Simulation summary

| Formula | Case | Method | Remark | Result |
|---|---|---|---|---|
| the reaction Ti(NH3)F* → Ti(NH2)(HF)* on N/Ti-terminated TiN(100) | - | r²SCAN+rVV10//rev-vdW-DF2 | the same calculation in rev-vdW-DF2 missed its lab check; only an estimate, as no saddle converged; a reactant or product has no intact minimum | energy barrier for the surface reaction from the adsorbed initial state 1.68 eV |
| the reaction CCHCH2CHCCCH2CO* → CH2CCCHCH2CHC* + CO* on Ir(111) | - | r²SCAN+rVV10//rev-vdW-DF2 | the same calculation in rev-vdW-DF2 missed its lab check | energy barrier for the surface reaction from the adsorbed initial state 0.86 eV |
| reaction CH3OH* → CH3* + OH* on Ru(0001) precovered with 1.3 (EtCp) per nm² | in-plane cell area 1.59 nm² | rev-vdW-DF2 | this method missed its lab check on clean surfaces' barriers; only an estimate, as no saddle converged | energy barrier for the surface reaction from the adsorbed initial state 1.35 eV; reverse reaction barrier with respect to separately adsorbed products 2.21 eV; apparent activation barrier, referenced to the gas-phase reactant 0.70 eV |
| CH$_{3}$CH$_{2}$CH$_{2}$CH(a) → CH$_{3}$CH$_{2}$CH$_{2}$C(a) + H(a) on the Mo(110) facet | - | RPBE//rev-vdW-DF2 | - | energy barrier for the surface reaction from the adsorbed initial state 0.17 eV |
| I atom transfer from adsorbed SiI$_{3}$N(CH$_{3}$)$_{2}$ to the Si-terminated Mo$_{3}$Si(110) surface, leaving SiI$_{2}$N(CH$_{3}$)$_{2}$* | - | r²SCAN+rVV10//rev-vdW-DF2 | the same calculation in rev-vdW-DF2 missed its lab check; an adsorbate has partly split; DFT didn't follow the whole path | energy barrier for the surface reaction from the adsorbed initial state 0.32 eV |
| decomposition of surface-bound O$_{2}$ to 2 surface-bound oxygen atoms on Rh(111) already carrying 6.0 Cl per nm² | in-plane cell area 1.01 nm² | rev-vdW-DF2 | this method missed its lab check on clean surfaces' barriers | energy barrier for the surface reaction from the adsorbed initial state 0.29 eV; reverse reaction barrier with respect to separately adsorbed products 2.30 eV; ΔΔE_TS (covered − clean, each vs. gas phase) 0.63 eV |
| surface reaction Mo(PF$_{3}$)$_{3}$_ads → Mo(PF$_{3}$)$_{2}$_ads + PF$_{3}$_ads on tetragonal MoSi$_{2}$(112), Si termination | - | RPBE//rev-vdW-DF2 | - | energy barrier for the surface reaction from the adsorbed initial state 0.76 eV |
| scission of surface-bound AlH(CH$_{2}$CHCH$_{2}$) into surface-bound AlH and CH$_{2}$CHCH$_{2}$ on the Al/Ir termination of IrAl(110) | - | r²SCAN+rVV10//rev-vdW-DF2 | the same calculation in rev-vdW-DF2 missed its lab check | energy barrier for the surface reaction from the adsorbed initial state 0.60 eV |
| dissociation of adsorbed AlBr into adsorbed Al and Br on the Al-terminated Al$_{3}$Ta(110) surface | - | rev-vdW-DF2 | this method missed its lab check; the surface itself rearranges; the saddle is mainly another motion than the bond's breaking | energy barrier for the surface reaction from the adsorbed initial state 0.14 eV |
| the reaction HCO* → CH* + O* on Al/Sc-terminated Al3Sc(111) | - | r²SCAN+rVV10//rev-vdW-DF2 | the same calculation in rev-vdW-DF2 missed its lab check | energy barrier for the surface reaction from the adsorbed initial state 0.17 eV |
| the reaction Ta(HN(CH3)2)(N(CH3)2)2(NH2)* → Ta(N(CH3)2)2(NH2)* + HN(CH3)2* on N-terminated ε-TaN(10-11) | - | rev-vdW-DF2 | this method missed its lab check | energy barrier for the surface reaction from the adsorbed initial state 0.45 eV |
| the reaction SiH2Cl2* → SiH2Cl* + Cl* on Si-terminated NbSi2(10-12) | - | optB88-vdW//rev-vdW-DF2 | the same calculation in rev-vdW-DF2 missed its lab check | energy barrier for the surface reaction from the adsorbed initial state 0.26 eV; apparent activation barrier, referenced to the gas-phase reactant -0.53 eV |
| the reaction cyclo[C(CH2CH3)(SiI2)CHCHCHCH]* → cyclo[C(CH2CH3)(SiI)CHCHCHCH]* + I* on Ni/Si-terminated NiSi(111) | - | optB88-vdW//rev-vdW-DF2 | the same calculation in rev-vdW-DF2 missed its lab check | energy barrier for the surface reaction from the adsorbed initial state 0.11 eV |
| elementary step MoNCl$_{4}$* → MoNCl$_{3}$* + Cl* on β-Mo$_{2}$N(001) (Mo/N termination) | - | RPBE//rev-vdW-DF2 | - | energy barrier for the surface reaction from the adsorbed initial state 1.19 eV |
| the reaction CH2CHCHCCHCH* → CHCHCCHCH* + CH2* on Cu(111) | - | RPBE//rev-vdW-DF2 | the saddle has no imaginary mode on a rigid slab | energy barrier for the surface reaction from the adsorbed initial state 1.63 eV |
| scission of surface-bound CHCHCHC into surface-bound C$_{2}$H$_{2}$ and CHC on the Al/Rh termination of RhAl(110) | - | rev-vdW-DF2 | this method missed its lab check; a much lower path may exist | energy barrier for the surface reaction from the adsorbed initial state 1.39 eV |
| Al(iPr-amd)Cl₂* dissociation on Al/Co-terminated CoAl(110) (forming AlCl₂* + iPr-amd*) | iPr-amd: N,N'-diisopropylacetamidinate | optB88-vdW//rev-vdW-DF2 | the same calculation in rev-vdW-DF2 missed its lab check; the program warned about an electronic state | energy barrier for the surface reaction from the adsorbed initial state 0.07 eV |